First-principles data

Zr2RuSi2 in Immm; r2SCAN; ρ: 6.747 g/cc; nearest-neighbor distance averaged over all atoms: 2.561 Å; cell length a: 3.834 Å; lattice constant b: 5.283 Å; c lattice constant: 8.255 Å; mean distance d_avg of the 4 nearest atoms from the Ru site: 2.394 Å
tetragonal Be2TeO in P-4m2, No. 115; r2SCAN; ρ: 4.943 g/cc; nearest-neighbor distance averaged over all atoms: 1.977 Å; average distance between Te and its 4 nearest neighbours: 2.355 Å; average distance between O and its 4 nearest neighbours: 1.850 Å
Ir2AgZn3 in Cmmm; r2SCAN; ρ: 13.58 g/cc; nearest-neighbor distance averaged over all atoms: 2.592 Å; cell length a: 4.255 Å; lattice constant b: 12.88 Å; c lattice constant: 3.073 Å; mean distance d_avg of the 14 nearest atoms from the Ag site: 2.818 Å
monoclinic CaBiSe3 in C2/m, No. 12; HSE06; ρ: 5.121 g/cc; nearest-neighbor distance averaged over all atoms: 2.710 Å; cell length a: 14.99 Å; lattice constant b: 5.584 Å; c lattice constant: 8.271 Å; conventional unit cell angle β: 114.5 °
RhB in P63/mmc; r2SCAN; ρ: 9.330 g/cc; nearest-neighbor distance averaged over all atoms: 2.131 Å; cell length a: 3.366 Å; c lattice constant: 4.126 Å; mean distance d_avg of the 6 nearest atoms from the Rh site: 2.200 Å; vs experiment: a = 3.309, c = 4.224 Å (hexagonal)
trigonal Hf2ZrS3Te3 in P3m1, No. 156; r2SCAN+rVV10; ρ: 6.470 g/cc; nearest-neighbor distance averaged over all atoms: 2.701 Å; cell length a: 3.785 Å; c lattice constant: 19.18 Å; mean distance d_avg of the 6 nearest atoms from the Zr site: 2.730 Å
trigonal SnSc4Se7 in P-3m1, No. 164; r2SCAN+rVV10; ρ: 4.772 g/cc; nearest-neighbor distance averaged over all atoms: 2.700 Å; cell length a: 3.910 Å; c lattice constant: 22.38 Å; average distance from the Se site to the atoms in its nearest-neighbour shell: 2.779 Å
trigonal TiWVC3 in P3m1, No. 156; r2SCAN; ρ: 9.007 g/cc; nearest-neighbor distance averaged over all atoms: 2.130 Å; cell length a: 3.022 Å; c lattice constant: 7.426 Å; mean distance d_avg of the 6 nearest atoms from the V site: 2.106 Å
rhombohedral K3RbCdAs2 in R3m, No. 160; r2SCAN; ρ: 2.785 g/cc; nearest-neighbor distance averaged over all atoms: 3.007 Å; cell length a: 5.884 Å; c lattice constant: 27.74 Å; mean distance d_avg of the 2 nearest atoms from the Cd site: 2.485 Å
orthorhombic Sr2Sc2InGa in Imma, No. 74; r2SCAN; ρ: 4.067 g/cc; nearest-neighbor distance averaged over all atoms: 3.015 Å; cell length a: 7.004 Å; lattice constant b: 7.030 Å; c lattice constant: 14.92 Å; average distance between In and its 4 nearest neighbours: 2.957 Å
orthorhombic ordered In0.8Ga0.2N in Imm2, No. 44; r2SCAN; ρ: 6.776 g/cc; nearest-neighbor distance averaged over all atoms: 2.077 Å; cell length a: 3.453 Å; lattice constant b: 17.36 Å; c lattice constant: 4.897 Å; mean distance d_avg of the 4 nearest atoms from the N site: 2.123 Å
orthorhombic Cs4Au2SbAs in Amm2, No. 38; r2SCAN; ρ: 5.862 g/cc; nearest-neighbor distance averaged over all atoms: 3.118 Å; cell length a: 7.038 Å; lattice constant b: 11.45 Å; c lattice constant: 7.893 Å; mean distance d_avg of the 2 nearest atoms from the As site: 2.493 Å
hexagonal close-packed barium, hexagonal close-packed starting structure; PBEsol; ρ: 3.953 g/cc; nearest-neighbor distance averaged over all atoms: 4.336 Å; cell length a: 4.338 Å; c lattice constant: 7.078 Å; d_min(Ba–any atom): 4.336 Å; vs experiment: Ba (bcc, Im-3m): density 3.62 g/cm³ (293 K)
monoclinic La6Sb2Se3S in C2, No. 5; r2SCAN; ρ: 6.154 g/cc; nearest-neighbor distance averaged over all atoms: 3.058 Å; cell length a: 7.652 Å; lattice constant b: 13.16 Å; c lattice constant: 7.656 Å; conventional unit cell angle β: 109.6 °
orthorhombic W3TiC4 in Cmm2, No. 35; r2SCAN; ρ: 12.86 g/cc; nearest-neighbor distance averaged over all atoms: 2.180 Å; cell length a: 5.624 Å; lattice constant b: 5.853 Å; c lattice constant: 5.079 Å; mean distance d_avg of the 6 nearest atoms from the Ti site: 2.215 Å
trigonal Ge6S5Se in P-3m1, No. 164; r2SCAN; ρ: 4.660 g/cc; nearest-neighbor distance averaged over all atoms: 2.710 Å; cell length a: 3.842 Å; c lattice constant: 18.82 Å; mean distance d_avg of the 6 nearest atoms from the Ge site: 2.717 Å
tetragonal VAgGa2 in P4/mmm, No. 123; r2SCAN; ρ: 8.209 g/cc; nearest-neighbor distance averaged over all atoms: 2.694 Å; cell length a: 2.722 Å; c lattice constant: 8.140 Å; mean distance d_avg of the 12 nearest atoms from the Ga site: 2.777 Å
tetragonal AlLaCu in P4/nmm, No. 129; r2SCAN; ρ: 5.984 g/cc; nearest-neighbor distance averaged over all atoms: 2.745 Å; cell length a: 4.231 Å; c lattice constant: 7.114 Å; mean distance d_avg of the 8 nearest atoms from the Al site: 2.758 Å
rhombohedral Sr2MgAl in R3m, No. 160; r2SCAN; ρ: 2.362 g/cc; nearest-neighbor distance averaged over all atoms: 3.164 Å; cell length a: 4.916 Å; c lattice constant: 22.83 Å; mean distance d_avg of the 3 nearest atoms from the Al site: 2.838 Å
orthorhombic ZrPd3Au2 in Cmmm, No. 65; r2SCAN; ρ: 13.46 g/cc; nearest-neighbor distance averaged over all atoms: 2.821 Å; cell length a: 4.085 Å; lattice constant b: 12.38 Å; c lattice constant: 3.925 Å; mean distance d_avg of the 12 nearest atoms from the Zr site: 2.844 Å
cubic cesium telluride (Cs2Te) in Fm-3m, No. 225; r2SCAN; ρ: 3.621 g/cc; nearest-neighbor distance averaged over all atoms: 3.884 Å; cell length a: 8.969 Å; mean distance d_avg of the 8 nearest atoms from the Te site: 3.884 Å; vs experiment: Cs2Te (Pnma): density 4.3 g/cm³ (pycnometric)
LiScAuIn in F-43m; r2SCAN; ρ: 8.389 g/cc; nearest-neighbor distance averaged over all atoms: 2.859 Å; cell length a: 6.604 Å; mean distance d_avg of the 8 nearest atoms from the In site: 2.859 Å
Cr4Ir3Rh in I4/mmm; r2SCAN; ρ: 14.38 g/cc; nearest-neighbor distance averaged over all atoms: 2.617 Å; cell length a: 5.293 Å; c lattice constant: 7.317 Å; average distance between Rh and its 12 nearest neighbours: 2.627 Å; average distance between Ir and its 12 nearest neighbours: 2.627 Å
cubic lithium hexafluorotantalate (LiTaF6) in Fm-3m, No. 225; HSE06; ρ: 4.091 g/cc; nearest-neighbor distance averaged over all atoms: 1.919 Å; cell length a: 7.884 Å; mean distance d_avg of the 6 nearest atoms from the Ta site: 1.902 Å
orthorhombic Ag2B in Pnnm, No. 58; PBEsol; ρ: 8.645 g/cc; nearest-neighbor distance averaged over all atoms: 2.253 Å; cell length a: 4.377 Å; lattice constant b: 5.441 Å; c lattice constant: 3.655 Å; mean distance d_avg of the 3 nearest atoms from the Ag site: 2.281 Å
rhombohedral AlVCl6 in R-3, No. 148; r2SCAN; ρ: 2.887 g/cc; nearest-neighbor distance averaged over all atoms: 2.345 Å; cell length a: 5.994 Å; c lattice constant: 16.11 Å; average distance between V and its 6 nearest neighbours: 2.396 Å; average distance between Al and its 6 nearest neighbours: 2.337 Å
tetragonal HfSnSe in P4/nmm, No. 129; PBEsol; ρ: 9.904 g/cc; nearest-neighbor distance averaged over all atoms: 2.776 Å; cell length a: 3.912 Å; c lattice constant: 8.242 Å; mean distance d_avg of the 8 nearest atoms from the Sn site: 2.897 Å
orthorhombic HgSiTe in Pmn21, No. 31; PBEsol; ρ: 7.787 g/cc; nearest-neighbor distance averaged over all atoms: 2.723 Å; cell length a: 3.901 Å; lattice constant b: 6.852 Å; c lattice constant: 5.684 Å; mean distance d_avg of the 5 nearest atoms from the Te site: 2.837 Å
tetragonal Pd5SnAs in P4/mmm, No. 123; r2SCAN; ρ: 10.60 g/cc; nearest-neighbor distance averaged over all atoms: 2.604 Å; cell length a: 4.029 Å; c lattice constant: 7.006 Å; mean distance d_avg of the 12 nearest atoms from the Sn site: 2.847 Å
LaCuGe2Si in I4mm; r2SCAN; ρ: 6.570 g/cc; nearest-neighbor distance averaged over all atoms: 2.588 Å; cell length a: 4.519 Å; c lattice constant: 9.303 Å; mean distance d_avg of the 5 nearest atoms from the Cu site: 2.477 Å
cubic TiV4W in F-43m, No. 216, +2% isotropic strain within the (001) plane; r2SCAN; ρ: 8.316 g/cc; nearest-neighbor distance averaged over all atoms: 2.589 Å; d_min(Ti–first shell): 2.887 Å; maximum distance from Ti to its first-shell neighbors: 3.047 Å; (001) out-of-plane strain: -2.488 %
trigonal V2W3CN4 in P3m1, No. 156; r2SCAN; ρ: 12.46 g/cc; nearest-neighbor distance averaged over all atoms: 2.130 Å; cell length a: 2.838 Å; c lattice constant: 13.78 Å; mean distance d_avg of the 6 nearest atoms from the V site: 2.105 Å